Computed values

[PBEsol+DMFT] CCrGeMn2 [I4/mcm, no. 140], (1 0 0) face, 7.8 Å thick layer: maximum dynamically screened moment of a d shell in the paramagnetic state = 2.933 μB, maximum equal-time d-shell moment = 3.220 μB
[HSE06] rubidium strontium tantalum oxide (RbSr2TaO5) [Immm, no. 71], (0 1 0) face, 9.4 Å thick layer: ionization energy = 5.70 eV
[DD-PBE0] ClGdH2O2 [P21/m, no. 11]: theoretical largest energy gap near the Fermi level = 6.973 eV, theoretical E_LUMO − E_HOMO = 6.973 eV, maximum atom-resolved spin moment = 6.852 μB
[r2SCAN] hafnium aluminum phosphide (Hf4AlP) [I422, no. 97], (1 0 0) face, 9.8 Å thick layer: work function Φ = 3.17 eV